First-principles data

We ran scalar-relativistic Hartree-Fock on the P + Tc system (two neutral atoms in free space) (head-on impact, CM-frame energies, lowest electronic state obtained) (remark: not checked against measurements) and found that its distance of closest approach (at 1000 eV) is 0.533 Å and its distance of closest approach (at 3000 eV) is 0.3617 Å.

When the Cr + Zr system (two neutral atoms in free space) (head-on impact, CM-frame energies, lowest electronic state obtained) is calculated with scalar-relativistic ωB97M-V (remark: not checked against measurements), the distance of closest approach (at 1000 eV) is 0.581 Å and the distance of closest approach (at 3000 eV) is 0.4017 Å.

We ran scalar-relativistic ωB97M-V on the C + Sc system (two neutral atoms in free space) (head-on impact, CM-frame energies, lowest electronic state obtained) (remark: not checked against measurements) and found that its distance of closest approach (at 1 eV) is 1.317 Å, its distance of closest approach (at 3 eV) is 1.244 Å, its distance of closest approach (at 10 eV) is 1.096 Å, its distance of closest approach (at 30 eV) is 0.922 Å, its distance of closest approach (at 100 eV) is 0.717 Å and its distance of closest approach (at 300 eV) is 0.523 Å.

We ran scalar-relativistic PBE0 on the Zn + Sn system (two neutral atoms in free space) (head-on impact, CM-frame energies, lowest electronic state obtained) (remark: not checked against measurements) and found that its distance of closest approach (at 1000 eV) is 0.631 Å and its distance of closest approach (at 3000 eV) is 0.4552 Å.

When an isolated pair of neutral Na and Br atoms (lowest electronic state found, head-on collision, by centre-of-mass energy) is calculated with scalar-relativistic r2SCAN (remark: not checked against measurements), the distance of closest approach (at 1 eV) is 1.750 Å, the distance of closest approach (at 3 eV) is 1.665 Å, the distance of closest approach (at 10 eV) is 1.474 Å, the distance of closest approach (at 30 eV) is 1.201 Å, the distance of closest approach (at 100 eV) is 0.902 Å and the distance of closest approach (at 300 eV) is 0.682 Å.

When an isolated pair of neutral Si and Te atoms (lowest electronic state found, head-on collision, by centre-of-mass energy) is calculated with scalar-relativistic CCSD(T) (remark: not checked against measurements), the distance of closest approach (at 1 eV) is 1.758 Å, the distance of closest approach (at 3 eV) is 1.700 Å, the distance of closest approach (at 10 eV) is 1.562 Å, the distance of closest approach (at 30 eV) is 1.350 Å, the distance of closest approach (at 100 eV) is 1.051 Å and the distance of closest approach (at 300 eV) is 0.801 Å.

When the Y + W system (two neutral atoms in free space) (head-on impact, CM-frame energies, lowest electronic state obtained) is calculated with scalar-relativistic PBE0 (remark: not checked against measurements; lacks spin-orbit coupling, which matters here), the distance of closest approach (at 1 eV) is 1.859 Å, the distance of closest approach (at 3 eV) is 1.772 Å, the distance of closest approach (at 10 eV) is 1.615 Å, the distance of closest approach (at 30 eV) is 1.418 Å and the distance of closest approach (at 100 eV) is 1.169 Å.

We ran scalar-relativistic CCSD(T) on the Si + Pd system (two neutral atoms in free space) (head-on impact, CM-frame energies, lowest electronic state obtained) (remark: not checked against measurements; less sure, as one determinant describes the pair poorly) and found that its distance of closest approach (at 300 eV) is 0.771 Å.

We ran scalar-relativistic CCSD(T) on the Cl + Ti system (two neutral atoms in free space) (head-on impact, CM-frame energies, lowest electronic state obtained) (remark: not checked against measurements) and found that its distance of closest approach (at 10 eV) is 1.430 Å, its distance of closest approach (at 30 eV) is 1.216 Å, its distance of closest approach (at 100 eV) is 0.934 Å, its distance of closest approach (at 300 eV) is 0.708 Å, its distance of closest approach (at 1000 eV) is 0.466 Å and its distance of closest approach (at 3000 eV) is 0.3046 Å.

We ran scalar-relativistic MP2 on the B + Cr system (two neutral atoms in free space) (head-on impact, CM-frame energies, lowest electronic state obtained) (remark: not checked against measurements) and found that its distance of closest approach (at 1000 eV) is 0.3099 Å and its distance of closest approach (at 3000 eV) is 0.1877 Å.

When the P + K system (two neutral atoms in free space) (head-on impact, CM-frame energies, lowest electronic state obtained) is calculated with scalar-relativistic LDA (remark: not checked against measurements), the distance of closest approach (at 1 eV) is 1.973 Å, the distance of closest approach (at 3 eV) is 1.744 Å, the distance of closest approach (at 10 eV) is 1.466 Å, the distance of closest approach (at 30 eV) is 1.217 Å, the distance of closest approach (at 100 eV) is 0.950 Å and the distance of closest approach (at 300 eV) is 0.675 Å.

When the Y + Re system (two neutral atoms in free space) (head-on impact, CM-frame energies, lowest electronic state obtained) is calculated with scalar-relativistic r2SCAN (remark: not checked against measurements; lacks spin-orbit coupling, which matters here), the distance of closest approach (at 1 eV) is 1.800 Å, the distance of closest approach (at 3 eV) is 1.725 Å, the distance of closest approach (at 10 eV) is 1.583 Å, the distance of closest approach (at 30 eV) is 1.398 Å and the distance of closest approach (at 100 eV) is 1.162 Å.

When the Sc + Ir system (two neutral atoms in free space) (head-on impact, CM-frame energies, lowest electronic state obtained) is calculated with scalar-relativistic ωB97M-V (remark: not checked against measurements), the distance of closest approach (at 300 eV) is 0.846 Å, the distance of closest approach (at 1000 eV) is 0.628 Å and the distance of closest approach (at 3000 eV) is 0.4473 Å.

We ran scalar-relativistic Hartree-Fock on the Na + Mg system (two neutral atoms in free space) (head-on impact, CM-frame energies, lowest electronic state obtained) (remark: not checked against measurements) and found that its distance of closest approach (at 1 eV) is 2.421 Å, its distance of closest approach (at 3 eV) is 1.944 Å, its distance of closest approach (at 10 eV) is 1.371 Å, its distance of closest approach (at 30 eV) is 1.049 Å, its distance of closest approach (at 100 eV) is 0.791 Å and its distance of closest approach (at 300 eV) is 0.542 Å.

We ran scalar-relativistic Hartree-Fock on the Si + Fe system (two neutral atoms in free space) (head-on impact, CM-frame energies, lowest electronic state obtained) (remark: not checked against measurements) and found that its distance of closest approach (at 1000 eV) is 0.451 Å and its distance of closest approach (at 3000 eV) is 0.2976 Å.

When the Sr + Tl system (two neutral atoms in free space) (head-on impact, CM-frame energies, lowest electronic state obtained) is calculated with scalar-relativistic PBE0 (remark: not checked against measurements; lacks spin-orbit coupling, which matters here), the distance of closest approach (at 1 eV) is 2.487 Å, the distance of closest approach (at 3 eV) is 2.234 Å, the distance of closest approach (at 10 eV) is 1.900 Å, the distance of closest approach (at 30 eV) is 1.578 Å and the distance of closest approach (at 100 eV) is 1.245 Å.